DFT results

gaseous Ir(OAc)2⁻, singlet, anion of: bis(acetato)iridium by B2GP-PLYP-D3(BJ)//ωB97X-D3(BJ) → singlet–triplet electronic energy gap (E$_T$ − E$_S$) 0.24 eV